Q: What does LDA+SOC give for a 2D sheet of bismuth selenide (biaxial in-plane strain ε = +1%)?
A: The theoretical band gap is 0.40 eV.

Q: What does r2SCAN+D3(BJ) give for ZnSnO₂ (No. 99)?
A: The theoretical band gap is 1.71 eV.

Q: What does r2SCAN+SOC give for Pb₃CuZr₅ (No. 193) (+1% biaxial strain parallel to (0001))?
A: The theoretical band gap is 0.00 eV.

Q: What does PBE give for BaZrO2 (R3m) (-3% uniaxial strain along [0001], other dimensions held)?
A: The theoretical band gap is 0.00 eV.

Q: What does WC give for PbGe (No. 216) (+2.25% biaxial strain parallel to (110))?
A: The theoretical band gap is 0.00 eV.

Q: What does GW (G0W0 from PBE) give for zirconia (No. 137)?
A: The theoretical band gap is 5.51 eV.
When it is measured, the band gap is 5.8 eV (tetragonal).

Task: estimate the rev-vdW-DF2 result for Ta₂VC₃ (No. 164) (at the lattice parameters of HfTa₂C₃).
Answer: theoretical band gap 0.00 eV

Q: What does HSE06@PBE give for ordered In₀.₅Ga₀.₅Te (No. 187)?
A: The theoretical band gap is 0.75 eV.

Task: estimate the revTPSS result for CSi₃O₈ (No. 65).
Answer: theoretical band gap 2.05 eV

Task: estimate the HSE06@PBE result for NaLi7O4 (Cm) (+1% biaxial strain in the (010) plane, other dimensions held).
Answer: theoretical band gap 5.87 eV

Task: estimate the PBEsol result for ordered Hf₀.₇₅Ti₀.₂₅N (No. 166) (+0.8% biaxial strain parallel to (101̄0)).
Answer: theoretical band gap 0.00 eV

Task: estimate the LDA result for tetragonal strontium carbide (No. 139).
Answer: theoretical band gap 1.52 eV